Calculated properties

When a Ga atom (bonded to 5 O; to 4 O without the defect; 3.46 Å from the defect) at an O vacancy (charge +2; the missing O was bonded to 1 In and 2 Ga; nearest metals In at 1.8 Å, Ga at 2.2 Å, Ga at 2.5 Å, In at 3.2 Å and Ga at 3.5 Å) in amorphous In-Ga-Zn-O (In:Ga:Zn = 1:4:1) is calculated with HSE06 on r2SCAN geometries (remark: such values missed their lab check; a learned potential made the glass; includes a lasting rearrangement of the glass), the quadrupole interaction constant C_Q of the ⁷¹Ga nucleus is 22.5 MHz.
We ran PW6B95-D3(BJ)//ωB97X-D3(BJ) on the reactant complex for gas-phase abstraction from SnCl2 by CH3 to give SnCl and CH3Cl (in the doublet electronic state) (remark: not checked against measurements) and found that its relative enthalpy at 298 K (vs. separated reactants) is -88.1 kJ/mol.
We ran RPBE-D3//r2SCAN+rVV10 on CF4 adsorbed on a free monolayer of WS2 (coverage 0.72 per nm², intact) (remark: not checked against measurements) and found that its adsorption energy (negative if bound) is -0.13 eV.
We ran PBEsol at r2SCAN's lattice on a Mg-for-Si substitution complexed with a Ti-for-Si substitution (Mg(Si)–Ti(Si)) in 4H-carborundum (4H polytype, charge -1, C1 symmetry, local vibrational mode: the 2nd highest of 4, mostly of atoms other than the defect's Mg, in a phonon gap) (remark: its lab check passed, but had no case like this) and found that its harmonic wavenumber ν̃ is 666 1/cm.
We ran RPBE//rev-vdW-DF2 on cyclo[CH2CH2CH2CH2CH2CH2CH2CH] on the Al/Cu-terminated η2-CuAl(001) surface (b < c < a setting) (remark: the same calculation in rev-vdW-DF2 missed its lab check) and found that its ΔE_form (ref. CH4(g) and H2(g)) is 7.42 eV.
We ran HSE06 hybrid DFT on a H interstitial (H(i)) in zincblende zinc monosulfide in F-43m (net magnetization 0 μB (q = +1), 1 μB (q = 0)) (remark: a lower electronic state was found; one charge is never the lowest (negative U); one vibration describes it poorly; from an extrapolated curve; such values missed their lab check) and found that its Huang–Rhys factor in charge state 0, starting from the geometry of charge state +1 is 50.
We ran harmonic transition-state theory on RPBE//rev-vdW-DF2 on the surface reaction cyclo[C(CH3)(SiCl2)CHCHCHCH]* → cyclo[C(CH3)(SiCl)CHCHCHCH]* + Cl* over the Si-terminated (210) facet of HfSi (axes b < c < a) and found that its 200 °C forward rate constant, log10(k/s⁻¹) is 13.0, its 300 °C forward rate constant, log10(k/s⁻¹) is 13.1, its 400 °C forward rate constant, log10(k/s⁻¹) is 13.1 and its log10 of the reverse rate coefficient in s⁻¹ per surface site at 300 °C, for unit coverages of the reacting species is 3.9.
When the reaction MoH2Cp2* → MoHCp2* + H* on Si-terminated Mo5Si3(110) is calculated with rev-vdW-DF2 (remark: this method missed its lab check), the transition-state energy relative to the adsorbed reactant is 0.23 eV and the TS energy vs. gas-phase reactant is -1.34 eV.
We ran binary-encounter-Bethe (BEB) theory on G0W0 levels//ωB97X-D3(BJ) on gaseous W(CO)(NO) (name: carbonyl(nitrosyl)tungsten) (remark: not checked against measurements) and found that its maximum total electron-impact ionization cross section is 13.6 Å² and its position of the maximum in the electron ionisation cross-section is 74 eV.
When an ordered monolayer of the sulfonic acid C18H38O3S (R-SO3H → RSO3* + H*, R = octadecyl, H* on a surface anion) on bare tetragonal SrTiO3(001), SrO-ended (4.95 molecules per nm², 3 per cell) is calculated with BEEF-vdW on rev-vdW-DF2 geometries (remark: not checked against measurements), the energy of reaction per attached molecule starting from the unfunctionalised substrate and the gas (negative if downhill) is -3.35 eV.
We ran r2SCAN on r2SCAN+rVV10 geometries on a C atom (bonded to 3 H and Hf) of intact adsorbed HfCp2Me2 on dehydrated amorphous SiO2 surface exposing strained silicon atoms and bearing 1.4 free OH groups per square nanometer (adsorbed at a surface density of 0.69 × 10¹⁴ per cm²) (remark: one small patch, and a learned potential made the glass; the surface is metastable, as it has a lower form; partly dissociated, with a bond stretched by over 18%; at best metastable, as a reacted form is lower) and found that its ground-state partial charge on C from Bader analysis is -0.51 e, its atoms-in-molecules (AIM) charge on C with the core vacancy present and its charge counted is -1.23 e and its ΔN_Bader of the adsorbate (core-hole state minus ground state, overestimates charge transfer) is 0.08.
When the aqueous cleavage of the Si-H bond of Si(SiH3)F2-H (a cluster model of silicon) by water (helped by H3PO4) (3 further explicit waters, etchant at 1 mol/L, associative path) is calculated with LC-ωPBE-D3(BJ)/SMD//B3LYP-D4 (remark: this method missed its lab check; the change with temperature is unreliable), the log10 of the per-bond transition state theory rate in s⁻¹ at 80 °C in 1 M etchant is 1.1 and the log10 of the per-bond transition state theory rate in s⁻¹ at 160 °C in 1 M etchant is 1.6.